Calculated properties

r2SCAN+rVV10 gives a C atom (in C5H8O2; bonded to H and 2 C) of reacted acetylacetone (enol) (turned into C6H11O2 (with CH3 from the slab, on Si)) on α-cristobalite SiO2(101) surface with 2.4 OSi(CH3)3 and 2.4 OH groups per nm² (surface coverage 0.61 nm⁻²) (remark: one of several forms of this termination; other products may be lower) a bond length d(C-H) of 1.08 Å, a min. C-C bond distance of 1.34 Å, a d_max(C–C) of 1.51 Å and a vertical offset Δz from the highest non-H atom of the pre-adsorption surface of -0.4 Å.